Computed values

Crystal  Space group  System  Method  Lattice constant a [Å]  Lattice constant b [Å]  Lattice constant c [Å]  Density [g/cm³]  Mean distance to the nearest neighbour [Å]  Shortest distance from Ga to its first shell of neighbours [Å]
GaAl3N4  Amm2  -1% biaxial strain in the (001) plane  r2SCAN  3.082  6.165  8.890  4.064  1.888  1.931